Computed values

Y2CBr2 [R-3m, No. 166]
functional: HSE
theoretical minimum direct band gap: 1.66 eV

TlGeIBr2 [Cm]
functional: HSE
theoretical minimum direct band gap: 1.08 eV
theoretical band gap with SOC: 0.99 eV

RbNaTa2O6 [Amm2], no spin
functional: r²SCAN
theoretical minimum direct band gap: 3.02 eV

Ta2OsPdSn2 [P-4m2, No. 115]
functional: HSE
theoretical minimum direct band gap: 1.47 eV

NaSr4B3N6 [Im-3m, No. 229]
functional: HSE
theoretical minimum direct band gap: 4.00 eV

CsHgCl3 [P4/mbm]
functional: HSE
theoretical minimum direct band gap: 2.24 eV

K2S2 [Immm, No. 71]
functional: HSE
theoretical minimum direct band gap: 2.94 eV

Tl2Cu2TiTe4 [C222, No. 21]
functional: HSE
theoretical minimum direct band gap: 1.41 eV

RbAl2TaO6 [R-3, No. 148]
functional: HSE
theoretical minimum direct band gap: 5.85 eV

CsCN3H4 [Pnma, No. 62]
functional: HSE
theoretical minimum direct band gap: 5.36 eV

RbKSe3 [Cmc21, No. 36]
functional: HSE
theoretical minimum direct band gap: 1.60 eV

Hg(SCN)2 [C2/m, No. 12]
functional: HSE
theoretical minimum direct band gap: 3.63 eV